Simulation summary

diamond-cubic Ge (space group Fd-3m), vacancy of Ge next to interstitial H, at the measured lattice, charge -2, spin 1/2, about Cs symmetry, nucleus: Ge with 4 Ge at 2.46 to 2.52 Å, 4.47 Å from the atom with the most spin, mean of 2 alike by PBEsol on HSE06 geometries (remark: probably depends on the cell's size; sensitive to the k-mesh) => ∫(ρ↑ − ρ↓) dV over the atom's Voronoi cell 0.013 electrons
ordered Hf₀.₅Zr₀.₅O₂ (space group Pc, no. 7), titanium–yttrium complex (Ti_Hf–Y_Zr), polar orthorhombic phase, Hf and Zr in alternate (001) planes, charge 0, spin 1/2, about C1 symmetry, nucleus: Y with 8 O at 2.16 to 3.02 Å, part of the defect, 2.38 Å from the atom with the most spin by DD-PBE0 on HSE06 geometries (remark: a lower, rearranged state exists) => ∫(ρ↑ − ρ↓) dV over the atom's Voronoi cell -0.001 electrons
GaAs (gallium arsenide), gallium–vacancy complex (Ga_As–V_As), charge +2, spin 1/2, about Cs symmetry, nucleus: Ga with 4 Ga at 2.35 to 2.46 Å, part of the defect and with the most spin by r2SCAN on HSE06 geometries (remark: probably depends on the cell's size) => ∫(ρ↑ − ρ↓) dV over the atom's Voronoi cell 0.204 electrons
Si, gold–tin complex (Au_Si–Sn_Si), charge 0, spin 1/2, about Cs symmetry, nucleus: Sn with 3 Si at 2.54 to 2.55 Å and 1 Au at 2.67 Å, part of the defect, 3.83 Å from the atom with the most spin by hybrid DFT (HSE06) => ∫(ρ↑ − ρ↓) dV over the atom's Voronoi cell 0.003 electrons, local s-channel spin population (PAW-sphere projection) -0.002 electrons, PAW-sphere p spin population of the atom -0.003 electrons, atomic d spin population ρd (PAW sphere) 0.005 electrons, f-orbital spin population in the atom's PAW sphere 0.001 electrons
monoclinic ZrO₂ (space group P2₁/c, no. 14), lanthanum–yttrium complex (La_Zr–Y_Zr), charge -1, spin 1/2, about C1 symmetry, nucleus: La with 7 O at 2.26 to 2.45 Å, part of the defect, 2.31 Å from the atom with the most spin by r2SCAN on HSE06 geometries (remark: this charge is never the stable one) => ∫(ρ↑ − ρ↓) dV over the atom's Voronoi cell 0.033 electrons
beta-SiC, zinc atom occupying a silicon lattice site (Zn_Si), 3C polytype, charge -1, spin 1/2, about C3v symmetry, nucleus: Si with 4 C at 1.88 to 1.89 Å, 3.43 Å from the atom with the most spin, mean of 3 alike by DD-PBE0 on HSE06 geometries => ∫(ρ↑ − ρ↓) dV over the atom's Voronoi cell -0.001 electrons
ferroelectric orthorhombic HfO₂, fluorine–fluorine complex (F_O–F_O), charge +1, spin 1/2, on the O site with 3 Hf at a mean 2.10 Å and the O site with 3 Hf at a mean 2.10 Å, about C1 symmetry, nucleus: Hf with 7 O at 2.04 to 2.27 Å, 5.8 Å from the atom with the most spin by DD-PBE0 on HSE06 geometries (remark: this charge is never the stable one; the electron may be partly the host's own) => ∫(ρ↑ − ρ↓) dV over the atom's Voronoi cell 0.004 electrons
quartz (SiO₂) (space group P3₂21, no. 154), hafnium–tin complex (Hf_Si–Sn_Si), charge +1, spin 1/2, about C1 symmetry, nucleus: Si with 4 O at 1.61 to 1.62 Å, 4.74 Å from the atom with the most spin by hybrid DFT (HSE06) => ∫(ρ↑ − ρ↓) dV over the atom's Voronoi cell 0.000 electrons
wurtzite ZnO (space group P63mc), Cu on Zn's site next to S on O's site, charge +1, spin 1, about Cs symmetry, nucleus: Cu with 3 O at 1.88 to 1.90 Å and 1 S at 2.24 Å, part of the defect and with the most spin by r2SCAN on HSE06 geometries (remark: another electronic state than HSE06's) => ∫(ρ↑ − ρ↓) dV over the atom's Voronoi cell 0.801 electrons
hexagonal La2O3 (space group P-3m1), Hf on La's site next to a vacancy of O, charge -3, spin 1, on the O site with 4 La at a mean 2.39 Å, about Cs symmetry, nucleus: La with 7 O at 2.36 to 2.79 Å, 3.69 Å from the atom with the most spin by DD-PBE0 on HSE06 geometries (remark: the ground state is unsure) => ∫(ρ↑ − ρ↓) dV over the atom's Voronoi cell 0.140 electrons
hafnon (HfSiO₄), boron–vacancy complex (B_Si–V_O), charge +2, spin 1/2, about Cs symmetry, nucleus: Hf with 7 O at 2.08 to 2.25 Å, 2.25 Å from the atom with the most spin by PBEsol on HSE06 geometries => ∫(ρ↑ − ρ↓) dV over the atom's Voronoi cell -0.008 electrons
zinc-blende SiGe (space group F-43m), Ga on Si's site next to a vacancy of Si, an ordered alloy, charge 0, spin 1/2, about C1 symmetry, nucleus: Ge with 2 Si at 2.43 to 2.45 Å and 1 Ga at 2.56 Å, 3.63 Å from the atom with the most spin by hybrid DFT (HSE06) => ∫(ρ↑ − ρ↓) dV over the atom's Voronoi cell 0.047 electrons, local s-channel spin population (PAW-sphere projection) 0.011 electrons, PAW-sphere p spin population of the atom 0.016 electrons, atomic d spin population ρd (PAW sphere) 0.003 electrons